Computed values

compound	space group	system	method	remark	result
Sc2S	P-3m1	+3.6% uniaxial strain along [1-100]	HSE06	-	average DOS within approximately ±0.2 eV of the Fermi level 0.798 states/eV per atom; mean carrier speed at the Fermi energy 2.872 10⁵ m/s; ΔE vs. the undeformed cell 7.391 meV atom⁻¹; uniaxial normal stress (compression negative) 3.877 GPa
S₂SnTe₂Zr	P3m1, #156	under uniaxial strain of -0.75% in the [11-20] direction	HSE06+D3(BJ)	-	average DOS within approximately ±0.2 eV of the Fermi level 0.099 states/eV per atom; ΔE vs. the undeformed cell 0.301 meV atom⁻¹; uniaxial normal stress (compression negative) -0.595 GPa
CuInSb	F-43m, #216	using the AgCuSb cell parameters	HSE12+SOC	doubtful	average DOS within approximately ±0.2 eV of the Fermi level 0.340 states/eV per atom; mean carrier speed at the Fermi energy 10.95 10⁵ m/s
Fe₂Si	P-3m1, #164	+1.5% shear, axes [0001] and [11-20]	r²SCAN	doubtful	average DOS within approximately ±0.2 eV of the Fermi level 0.349 states/eV per atom; spin polarisation in the vicinity of the Fermi level 61.08 %; largest atomic spin magnetic moment 2.801 μB; ΔE vs. the undeformed cell 1.044 meV atom⁻¹; shear stress 2.090 GPa